Simulation summary

With r2SCAN+rVV10, we obtain for the (010) facet of CuLaSe$_{3}$Sr (Cmcm) (outermost layer half a layer of Sr, subsurface 2 Se) a surface energy of 0.67 J/m².